Computed values

| compound | space group | case | functional | remark | result |
|---|---|---|---|---|---|
| In2S3 | #36 | electrons in the conduction band | HSE06 + SOC | - | 600 K Seebeck coefficient when doped to 1e+18 carriers per cubic centimeter -370 μV/K; 600 K Seebeck coefficient when doped to 1e+19 carriers per cubic centimeter -183 μV/K; 600 K Seebeck coefficient when doped to 1e+20 carriers per cubic centimeter -55 μV/K |
| BiTaO4 | P-1 | electrons | HSE06 + SOC | - | 600 K Seebeck coefficient when doped to 1e+18 carriers per cubic centimeter -714 μV/K; 600 K Seebeck coefficient when doped to 1e+19 carriers per cubic centimeter -515 μV/K; 600 K Seebeck coefficient when doped to 1e+20 carriers per cubic centimeter -317 μV/K; 600 K Seebeck coefficient when doped to 1e+21 carriers per cubic centimeter -122 μV/K |
| La3SiN4F | #62 | mobile holes (h⁺) | HSE06 + SOC | - | 600 K Seebeck coefficient when doped to 1e+18 carriers per cubic centimeter 701 μV/K; 600 K Seebeck coefficient when doped to 1e+19 carriers per cubic centimeter 502 μV/K; 600 K Seebeck coefficient when doped to 1e+20 carriers per cubic centimeter 304 μV/K; 600 K Seebeck coefficient when doped to 1e+21 carriers per cubic centimeter 110 μV/K |
| Ba8HfTi7O24 | I4mm | holes | HSE06 + SOC | - | 600 K Seebeck coefficient when doped to 1e+18 carriers per cubic centimeter 712 μV/K; 600 K Seebeck coefficient when doped to 1e+19 carriers per cubic centimeter 514 μV/K; 600 K Seebeck coefficient when doped to 1e+20 carriers per cubic centimeter 317 μV/K; 600 K Seebeck coefficient when doped to 1e+21 carriers per cubic centimeter 127 μV/K |
| BaAgScF6 | #163 | mobile holes (h⁺) | r2SCAN + SOC | The holes are so heavy that they may hop rather than move in bands, which the calculation assumes | 600 K Seebeck coefficient when doped to 1e+18 carriers per cubic centimeter 872 μV/K; 600 K Seebeck coefficient when doped to 1e+19 carriers per cubic centimeter 673 μV/K; 600 K Seebeck coefficient when doped to 1e+20 carriers per cubic centimeter 475 μV/K; 600 K Seebeck coefficient when doped to 1e+21 carriers per cubic centimeter 274 μV/K |
| orthorhombic WP2 | - | electrons in the conduction band | HSE06 + SOC | - | 600 K Seebeck coefficient when doped to 1e+18 carriers per cubic centimeter 3 μV/K; 600 K Seebeck coefficient when doped to 1e+19 carriers per cubic centimeter 2 μV/K; 600 K Seebeck coefficient when doped to 1e+20 carriers per cubic centimeter 2 μV/K; 600 K Seebeck coefficient when doped to 1e+21 carriers per cubic centimeter -7 μV/K |
| BaZrWO6 | #163 | mobile holes (h⁺) | r2SCAN + SOC | - | 600 K Seebeck coefficient when doped to 1e+18 carriers per cubic centimeter 680 μV/K; 600 K Seebeck coefficient when doped to 1e+19 carriers per cubic centimeter 482 μV/K; 600 K Seebeck coefficient when doped to 1e+20 carriers per cubic centimeter 292 μV/K; 600 K Seebeck coefficient when doped to 1e+21 carriers per cubic centimeter 138 μV/K |
| Sr3SiO5 | #140 | electrons in the conduction band | HSE06 + SOC | - | 600 K Seebeck coefficient when doped to 1e+18 carriers per cubic centimeter -475 μV/K; 600 K Seebeck coefficient when doped to 1e+19 carriers per cubic centimeter -282 μV/K; 600 K Seebeck coefficient when doped to 1e+20 carriers per cubic centimeter -130 μV/K; 600 K Seebeck coefficient when doped to 1e+21 carriers per cubic centimeter -85 μV/K |